Simulation summary

PBEsol predicts that ScGaO3 (space group C2/m) has an average electron effective mass of 0.43 m_0.
LDA predicts that Ge2SeTe (space group Pmc2_1) (remark: doubtful) has an average electron effective mass of 0.24 m_0.
PBE+D3(BJ) gives a sheet of BiSbSeTe2 (space group R3m) (2 layers) an average electron effective mass of 0.10 m_0.
PBEsol gives BaO9Sr2Ti3 (space group P-3m1) an average electron effective mass of 0.55 m_0.
SCAN gives GeSn2N4 (space group P21/m) an average electron effective mass of 0.14 m_0.
r2SCAN gives GeSi4Sn (space group P3m1) an average electron effective mass of 0.30 m_0.
PBEsol predicts that scandium tantalate (ScTaO4) (space group C2/m) has an average electron effective mass of 0.93 m_0.
PBE gives Sc3InGa2Al2O12 (space group R3) an average electron effective mass of 0.43 m_0.